Simulation summary

densified form of amorphous SiO₂, one Ar atom, at one cell's lowest site, centred 2.99 Å from the nearest atom of the undisturbed glass, closest contact Ar to O 3.03 Å / PBE0-D3(BJ) on r2SCAN+rVV10 geometries (remark: not checked against measurements; the glass is a bond-switching model) / incorporation energy E_inc (free-gas reference, negative means bound): -0.08 eV
Ru₂Si in Pnma / DFT (PBEsol) (remark: not checked against measurements) / Schottky defect formation energy per formula unit, non-interacting defects: 6.23 eV / energy to form two complementary antisites, unbound and far apart: 2.07 eV / Ru Frenkel pair formation energy for well-separated defects: 6.10 eV / Si Frenkel pair formation energy for well-separated defects: 6.06 eV
solid Ni(C4H10O2PS2)2 (C4H10O2PS2 has SMILES CCOP(=S)([S-])OCC), molecular crystal, space group P21/c, 2 formula units per primitive cell / rev-vdW-DF2 / volumetric mass density: 1.660 g/cm3 / length of the unique-axis lattice vector: 9.917 Å / lowest optical phonon frequency ω_opt(Γ): 30 cm-1
single Al adatom on the mixed Al/Sc-terminated (100) surface of L1_2-Al₃Sc, ideal cut, lowest-energy termination / DFT (PBEsol) (remark: the same calculation in r2SCAN missed its lab check on pure metals' adatoms) / migration energy barrier: 0.22 eV / Arrhenius activation energy for diffusion (formation + migration), stoichiometric material at 300 °C: 1.50 eV
gas-phase dissociative ionization e⁻ + GeF4(OMe2) → GeF3(OMe2) + F⁺ + 2 e⁻ / PBE0-D3(BJ)//ωB97X-D3(BJ) (remark: not checked against measurements) / thermodynamic threshold energy at 0 K: 22.46 eV
NH₃ adsorbed on Cl-terminated Ge(111), with one Cl on each top Ge atom, coverage 0.80 per nm², intact / r2SCAN+rVV10 / shortest nonbonded N···Cl distance between adsorbate N and surface Cl: 3.20 Å / maximum change in N–H bond length upon adsorption: 0.001 Å
parallel-stacked SnS₂ (top)/ZrS₂ (bottom) bilayer in the AbC BcA configuration, sites lettered from the bottom, anions in capitals, strained to a common lattice / rev-vdW-DF2 (remark: not checked against measurements) / computed band gap Eg: 1.04 eV
reaction 3 Rh(C2H4)2Cp(g) + 8 SiH3Cl(g) → Rh3Si4(s) + 3 CpH(g) + 4 SiCl2(g) + 6 C2H4(g) + 21/2 H2(g) / ωB97M-V with measured sublimation enthalpies and rev-vdW-DF2's formation energy of the solid (remark: this method missed its lab check) / enthalpy of reaction at 298 K: -0.76 eV
amorphous InGaZnO4, In atom (bonded to 6 O; 2.93 Å from the defect) at an O vacancy holding one H (charge -1; as H on metal; the missing O was bonded to 1 In and 2 Ga; nearest metals Ga at 1.5 Å, Zn at 1.6 Å, Zn at 2.3 Å, Ga at 2.5 Å and Ga at 3.0 Å) / LAK on r2SCAN geometries (remark: such values missed their lab check, which had only other elements; a learned potential made the glass; metals trap two of the electrons, and in HSE06 such forms are almost never as stable as charge +1; the sign means little, as η is near 1) / QCC C_Q for In-115: 148 MHz
Ga₀.₇₅Sc₀.₂₅N (wurtzite), La content 2.08% of cation sites, stress-free, one quasi-random Ga35Sc12LaN48 cell, uniform polarization reversal through the layered hexagonal structure / DFT (PBEsol) (remark: not checked against measurements) / ferroelectric switching barrier: 248.0 meV per formula unit / energy difference between the reversed and initial states at fixed dopant positions: 6.1 meV per formula unit / c-axis spontaneous polarization, half the polarization change on switching: 120.0 μC/cm2
electron-induced dipolar dissociation of gaseous TiH₂Cl₂ into Cl⁻ and rearranged TiH₂Cl⁺ / B2GP-PLYP-D3(BJ)//ωB97X-D3(BJ) (remark: not checked against measurements) / thermodynamic threshold energy at 0 K: 8.29 eV
zinc-blende AlAs in F-43m, Ta on Al's site / r2SCAN with HSE06 band edges (remark: such peaks were too low in GaN) / peak emission energy Eem for hole capture at charge 0 (if radiative): 0.91 eV
Br atom elimination from MgBr(OH) upon gas-phase electron capture to leave the Mg(OH)⁻ anion / PBE0-D3(BJ)//ωB97X-D3(BJ) (remark: not checked against measurements) / thermodynamic threshold energy at 0 K: 2.97 eV
amorphous Si3N4 with 4.3 NH2 and 4.3 NH per nm², reaction [CH3O3S]* + Hf(NMe2)4 → NMe2* + [CH3O3S]Hf(NMe2)3 (Hf(NMe2)4 = tetrakis(dimethylamido)hafnium) at a full inhibitor layer of methanesulfonic acid (bound by MeSO3H + NH2* → CH3SO3* + NH3; 3.4 per nm²), less one molecule per cell,, 1.16 nm² cell / HSE06-D3(BJ)//r2SCAN+rVV10 (remark: not checked against measurements; its edge-sharing tetrahedra may be unusually reactive; one patch of a glass that a learned potential made; the slab has a lower form) / energy of the adsorbed products relative to the separated reactants: -1.52 eV
bare AlN (101̄0) substrate, surface Al atom (bonded to 3 N, and to C of the adsorbate; level with the adsorbate-free surface's top heavy atom) beside reacted AlMe3 (split into C2H6Al (on Al and N) and CH3 (on Al)), coverage 1.08 per nm² / PBEsol ΔSCF on r2SCAN+rVV10 geometries (remark: its lab check passed, but had no case like this; other products may be lower) / Al 2p3/2 binding energy shift relative to the substrate peak: 0.73 eV
isolated neutral Rb–Xe diatomic system, lowest electronic state found, relative to the separate atoms / scalar-relativistic Hartree-Fock (remark: not checked against measurements) / two-body interaction energy at 3.5 Å separation: 0.264 eV / two-body interaction energy at 3.75 Å separation: 0.170 eV / two-body interaction energy at 4 Å separation: 0.118 eV